Al₆InN₇ (R3m) by r²SCAN => bulk modulus 196 GPa